Computed values

According to DFT-PBEsol, a neutral Vac(Si) center (next to 4 Ge) in SnSi₂CGe₂ (P3m1, #156) (24-atom cell, from the pure elements) has an E_form of 1.98 eV. At the SevenNet-l3i5+D3(BJ) (machine-learned potential) level, a neutral Vac(In) center in HInO₂ (Pmn2₁, #31) (32-atom cell, from the pure elements) shows an E_form of 9.25 eV. According to DFT-PBEsol, a neutral Vac(Sb) center in rock-salt YSb (32-atom cell, Y-rich) has an E_form of 0.73 eV. According to DFT-PBEsol, a neutral Vac(Ba) center in BaTiO₃ (Pm, #6) (under -1% of biaxial strain in the (001) plane, 30-atom cell, from the pure elements) has an E_form of 8.90 eV.